Task: estimate the PBEsol result for the Mo monomer at an A step (square microfacet) on Re(0001) (remark: the same calculation in r2SCAN+rVV10 missed its lab check on metal adatoms).
Answer: step-foot adsorption energy, E<sub>ads</sub> = E(slab+atom) − E(slab) − E(atom) -7.115 eV

Task: estimate the r2SCAN on r2SCAN+rVV10 geometries result for a surface Si atom (bonded to H and 2 Si; 0.1 Å above the adsorbate-free surface's top heavy atom) beside adsorbed atomic H on Si(100)-(2×1) with two H atoms per dimer, one at each end (adsorbate coverage of 0.85 per nm²) (remark: a bond of the surface opens; less sure, as electrons probably drifted into a level that the hole pulls down).
Answer: Bader atomic charge q(Si) in the core-hole final state, hole charge counted -0.50 e and local spin magnetic moment on Si in the core-hole state 0.16 μB

Q: What does HSE06 give for a substitutional B impurity at the As site (B<sub>As</sub>) in Al<sub>8</sub>SbAs<sub>7</sub> (space group F-43m) (atomically ordered alloy, substitution at the 4b Wyckoff site, 4 neighbouring Al atoms, average site–Al distance 2.48 Å)?
A: The d<sub>min</sub>(B–Al), q = -1 is 2.10 Å, the off-center distance of the B dopant, charge state -1 is 0.02 Å, the d<sub>min</sub>(B–Al), q = -2 is 2.10 Å and the off-center distance of the B dopant, charge state -2 is 0.02 Å.

Task: estimate the rev-vdW-DF2 result for SiH<sub>4</sub> on Si-precovered Mo(321) (5.4 Si/nm²) (simulation cell of 1.11 nm² in the surface plane) (remark: an adsorbed state may be short-lived; it may split as it lands).
Answer: q<sub>Bader</sub>(ads) -0.42 e, work function shift upon adsorption 0.04 eV and maximum harmonic vibrational wavenumber of the adsorbate 2140 cm-1

Q: What does r2SCAN on HSE06 geometries give for Hg on Si's site in 4H-SiC (space group P63mc) (4H polytype, charge +1, spin 3/2, on the hexagonal site of Si, about C3v symmetry) (remark: such values missed their lab check; not corrected for spin contamination; values under 150 MHz may be the supercell's)?
A: The spin-spin dipolar zero-field splitting parameter D is 99 MHz and the absolute value of the rhombic ZFS parameter E (spin-spin part) is 0.00 MHz.

Q: What does r2SCAN give for zinc blende ZnO with Na on 4.17% of the cation sites and Y on 4.17% of the cation sites (stress-free, one quasi-random Zn44Na2Y2O48 cell) (remark: not checked against measurements)?
A: The unit-cell parameter a is 4.596 Å.

Q: What does HSE06 give for Rh on Zr's site in monoclinic ZrO2 (space group P21/c) (charge 0, spin 1/2, about C1 symmetry, nucleus: O with 1 Rh at 2.08 Å and 3 Zr at 2.18 to 2.30 Å, 2.08 Å from the atom with the most spin)?
A: The ¹⁷O Fermi contact term is -6.52 MHz, the ¹⁷O anisotropic HFCC A<sub>aniso</sub> (A∥ = A<sub>iso</sub> + 2A_aniso) is -6.90 MHz, the ¹⁷O quadrupolar coupling constant C<sub>Q</sub> is -3.69 MHz, the asymmetry parameter of the electric-field-gradient (EFG) tensor is 0.39, the spin-up minus spin-down electron count in the atom's Voronoi cell is 0.035 electrons and the s contribution to the site's PAW-sphere spin magnetisation is 0.001 electrons.

Task: estimate the HSE06 result for the La–La complex (La<sub>Zr</sub>–La<sub>Zr</sub>) in zircon (ZrSiO<sub>4</sub>) (charge -1, spin 1/2, about Cs symmetry, nucleus: La with 8 O at 2.29 to 2.53 Å, part of the defect, 2.41 Å from the atom with the most spin) (remark: the isotropic part lacks core polarization).
Answer: ¹³⁹La Fermi contact hyperfine coupling -44.4 MHz and axial component T of the ¹³⁹La A-tensor (A∥ = a<sub>iso</sub> + 2T) 52.4 MHz

Task: estimate the r2SCAN+rVV10 result for the band of the Si-O stretch of OH bonded to Si (mixed with the motion of the slab's own bonds; the lower in wavenumber of 2 such; one mode per cell) at the reacting site before the step O-HfI3* + H2O → O-HfI2(OH)* + HI (earlier: HfI4 binds at O-H and loses I as HI) on hydroxylated (101) face of α-cristobalite SiO<sub>2</sub> with 4.9 OH nm⁻² present as single silanols (lateral cell size 1.6 nm²) (remark: such values missed their lab check in r2SCAN+rVV10).
Answer: harmonic frequency ω 932 cm-1 and harmonic vibrational frequency upon H-to-D isotopic substitution 905 cm-1

Q: What does r2SCAN give for an O atom (bonded to 2 Ga and 2 Zn at 1.88 to 2.08 Å) in gallium zinc oxide (amorphous, 5 Ga per 1 Zn) (defect-free, melt-quenched sample 8) (remark: such values missed their lab check; a learned potential made the glass)?
A: The ¹⁷O NMR quadrupolar coupling parameter C_Q is -3.07 MHz and the EFG tensor asymmetry is 0.72.

Q: What does r2SCAN give for one argon atom introduced into the amorphous Ti<sub>37</sub>Al<sub>27</sub>C<sub>36</sub> structure (in one cell, at the most stable site, with nearby atoms Ti 2.67, C 2.85, Al 2.89, Ti 2.89, Ti 3.12 Å away) (remark: a most stable site has a host atom moved to another place, and a lower one may have been missed; a learned potential made the glass)?
A: The lowest of the three normal-mode frequencies of argon in a rigid host is 161 cm-1, the second-highest of the three vibrational frequencies of Ar in the frozen host is 189 cm-1 and the ω<sub>max</sub> of the three Ar vibrational modes in the frozen-host approximation is 200 cm-1.

Task: estimate the DD-PBE0 on HSE06 geometries result for a substitutional Rh impurity at the Ti site (Rh<sub>Ti</sub>) in rutile (titanium(IV) oxide) (charge 0, spin 1/2, about C2h symmetry, nucleus: Rh with 6 O at 1.95 to 2.00 Å, part of the defect and with the most spin) (remark: transition-metal guests' couplings missed their lab check; the orbital term is left out, and may be large).
Answer: ¹⁰³Rh isotropic hyperfine coupling constant A<sub>iso</sub> 33.9 MHz and anisotropic ¹⁰³Rh hyperfine constant b (A∥ = a + 2b) 20.7 MHz

Q: What does r2SCAN+rVV10 give for the reaction Fe(CO)5 → Fe(CO)4* + CO (neutral ligand's displacement) on β-Si<sub>3</sub>N<sub>4</sub>(0001) bearing 6.0 NH<sub>2</sub> groups and 6.0 NH groups per nm² (1.50 nm² slab cell)?
A: The q<sub>Bader</sub> of the reacting N atom at the TS is -1.50 e, the q<sub>Bader</sub> of the reacting Fe atom at the TS is 0.91 e and the q<sub>Bader</sub> of the reacting C atom at the TS is 1.03 e.

Q: What does BEEF-vdW on rev-vdW-DF2 geometries give for an ordered monolayer of the carboxylic acid C13H26O2 (R-COOH → RCOO* + ½ H2, R = dodecyl) on clean Al(111) (3.63 molecules/nm², 1 per cell) (remark: this kind of calculation missed its lab check; such changes were mostly too negative; a thicker slab binds a little more weakly)?
A: The work function change upon coating is -1.42 eV.

Q: What does PBE0-D3(BJ)//ωB97X-D3(BJ) give for the gas-phase dissociative ionization e⁻ + SiF3(iPr-amd) → SiF2(iPr-amd) + F⁺ + 2 e⁻ (iPr-amd: N,N'-diisopropylacetamidinato) (remark: not checked against measurements)?
A: The thermodynamic threshold (T = 0 K) is 24.08 eV.

Q: What does ωB97M-V//ωB97X-D3(BJ) give for gaseous Ni(NH2NH)(EtCp)?
A: The spin-splitting energy E(S = 1) − E(S = 0) is 18.4 kJ/mol.

Task: estimate the r2SCAN+rVV10 result for SiMe4 adsorbed on bare TiN(111), ending in Ti (undissociated, 1.08 molecules/nm²) (remark: the slab's magnetism is unchecked; the slab's magnetism is probably much exaggerated; at best metastable, as a reacted form is lower in r2SCAN+rVV10).
Answer: shortest C(adsorbate)-Ti(surface) bond length 2.50 Å, shortest H(adsorbate)-Ti(surface) bond length 2.11 Å, largest adsorption-induced change in C-H bond length 0.086 Å and largest adsorption-induced change in Si-C bond length 0.031 Å

Task: estimate the r2SCAN result for interstitially incorporated Pt in amorphous Ni<sub>60</sub>Nb<sub>40</sub> (relaxed from the largest voids, site-averaged) (remark: a learned potential made the glass).
Answer: atoms-in-molecules (AIM) charge on Pt at the saddle of the easiest diffusion jump -1.17 e, atomic volume of Pt from Bader analysis, saddle point of the easiest hop 19.7 Å^3, Pt magnetic moment at the saddle point of the easiest hop 0 μB and Pt nearest-neighbor distance in the transition state of the easiest hop 2.44 Å

Task: estimate the TASK on r2SCAN geometries result for ZnTe (F-43m) with I on 1.56% of the Te sites (2.8×10²⁰ cm⁻³) (periodic array of neutral dopants, at the undoped r2SCAN+rVV10 lattice, no spin-orbit coupling) (remark: not checked against measurements).
Answer: folding-corrected band slope dE/dk at the Fermi surface relative to the undoped band's 0.98, spectral weight of the unfolded band at the Fermi surface 98 %, I character of the band at the Fermi surface 1.3 % and band weight on replaced host atom (undoped, at FS) 0.7 %

Task: estimate the r2SCAN-D4//ωB97X-D3(BJ) result for the gas-phase dissociative electron attachment e⁻ + NbF5(NCMe) → NbF5⁻ + MeCN (NCMe: acetonitrile) (remark: not checked against measurements).
Answer: thermodynamic threshold (T = 0 K) -0.69 eV

Task: estimate the r2SCAN result for Si on Ga's site next to Zn on Ga's site in β-Ga2O3 (space group C2/m) (charge 0, on the Ga site with 4 O at 1.84 to 1.87 Å).
Answer: net Bader charge of one oxygen atom located 3.0 Å from the center of the defect, for the higher-valued of 2 kinds of site there -1.30 e, Bader charge on a single O atom at 3.3 Å from the defect centre -1.29 e, Bader charge on a single O atom at 3.6 Å from the defect centre -1.30 e, Bader charge on a single Ga atom at 3.6 Å from the defect centre 1.99 e, Bader charge on a single Ga atom at 4.2 Å from the defect centre 2.00 e and average net Bader charge of 2 gallium atoms at a distance of 4.5 Å from the defect centre 1.92 e

Q: What does RPBE//rev-vdW-DF2 give for Al(C<sub>2</sub>H<sub>5</sub>)<sub>2</sub>Cl on the Al/Cu-terminated η2-CuAl(001) surface, with a the longest and b the shortest cell axis (remark: the same calculation in rev-vdW-DF2 missed its lab check)?
A: The adsorption energy, with more negative values meaning stronger binding is -0.71 eV and the formation energy relative to Al(s), CH<sub>4</sub>(g), HCl(g) and H<sub>2</sub>(g) is 1.43 eV.

Task: estimate the harmonic transition-state theory on rev-vdW-DF2 result for HCOOH* → CHOH* + O* on Ru(10-15) at a p-cymene precoverage of 0.6 nm⁻² (1.69 nm² cell, cymene: p-cymene) (remark: this method missed its lab check on clean surfaces' barriers; an adsorbed state may be short-lived; the barrier may be far too high, as the path may not begin at the reactant's lowest pose; the search may have missed a lower arrangement of the layer).
Answer: log10 of the rate constant of the forward reaction in s⁻¹ at 200 °C 3.9, log10 of the rate constant of the forward reaction in s⁻¹ at 300 °C 5.5 and log10 of the rate constant of the forward reaction in s⁻¹ at 400 °C 6.6

Task: estimate the r2SCAN+rVV10 result for the band of the antisymmetric Al-O stretch of O bonded to three Al and Mo (mixed with the Al-F stretch of F bonded to Al and Mo; the lower in wavenumber of 2 such; one mode per cell) at the reacting site after the step MoF6 → MoF5* + F* on Al<sub>2</sub>O<sub>3</sub>(0001) (α phase, bare surface) (lateral cell size 1.4 nm²) (remark: not checked against measurements; the product may have lower forms; less sure, as it couples to atoms that were held).
Answer: infrared intensity per cell for polarization perpendicular to the surface 4.6 km/mol